## ordered Hf$_{0.5}$Ti$_{0.5}$Si$_{0.5}$Ge$_{0.5}$ (P2$_{1}$/m, no. 11)
DFT-PBEsol results
softest optical mode frequency at q = 0 (negative if unstable): 109.8 cm-1

## Li6NCl3 (P-3m1)
DFT-PBEsol results
softest optical mode frequency at q = 0 (negative if unstable): 87.06 cm-1
mean electronic dielectric constant ε$_{∞}$: 3.579
directionally averaged long-wavelength refractive index: 1.892
double refraction (n$_{e}$ − n$_{o}$): -0.025